According to DFT (PBEsol), AlTi₂C MAX phase (P6₃/mmc) (-2% biaxial strain in the (0001) plane) has a density of states within about 0.2 eV of the Fermi level of 0.371 states/eV per atom, an energy relative to the unstrained cell of 12.70 meV/atom and a mean in-plane stress, positive in tension of -7.651 GPa.
According to DFT-LDA, Cu3Au-type Pb₃Na has a density of states within about 0.2 eV of the Fermi level of 0.508 states/eV per atom.